First-principles data

crystal  space group  theory  result
Ba3Rh4Cu2  C2/m  DFT-r2SCAN  mean atoms-in-molecules (AIM) charge on Ba 1.15 e; mean atoms-in-molecules (AIM) charge on Rh -0.75 e; mean atoms-in-molecules (AIM) charge on Cu -0.23 e
Al2Fe8Si  C2/m  DFT-r2SCAN  mean atoms-in-molecules (AIM) charge on Fe -0.30 e; mean atoms-in-molecules (AIM) charge on Al 1.37 e; mean atoms-in-molecules (AIM) charge on Si -0.36 e
Cd3Na3O8Os  R-3m  DFT-r2SCAN  mean atoms-in-molecules (AIM) charge on Na 0.88 e; mean atoms-in-molecules (AIM) charge on Cd 1.28 e; mean atoms-in-molecules (AIM) charge on Os 2.68 e; mean atoms-in-molecules (AIM) charge on O -1.15 e
Ca6Ge2N  P21/c  DFT-r2SCAN  mean atoms-in-molecules (AIM) charge on Ca 1.30 e; mean atoms-in-molecules (AIM) charge on Ge -2.61 e; mean atoms-in-molecules (AIM) charge on N -2.05 e
F4MgV  Cmmm  r²SCAN+U  mean atoms-in-molecules (AIM) charge on Mg 1.80 e; mean atoms-in-molecules (AIM) charge on V 1.63 e; mean atoms-in-molecules (AIM) charge on F -0.86 e
CaLa4Zn5  P4/mmm  DFT-r2SCAN  mean atoms-in-molecules (AIM) charge on Ca 1.30 e; mean atoms-in-molecules (AIM) charge on La 1.11 e; mean atoms-in-molecules (AIM) charge on Zn -1.15 e
As4Cu3PdSr2  P-4m2  DFT-r2SCAN  mean atoms-in-molecules (AIM) charge on Sr 1.42 e; mean atoms-in-molecules (AIM) charge on Pd -0.37 e; mean atoms-in-molecules (AIM) charge on Cu 0.07 e; mean atoms-in-molecules (AIM) charge on As -0.67 e
hexagonal Al2CaO4  -  DFT-r2SCAN  mean atoms-in-molecules (AIM) charge on Ca 1.64 e; mean atoms-in-molecules (AIM) charge on Al 2.56 e; mean atoms-in-molecules (AIM) charge on O -1.69 e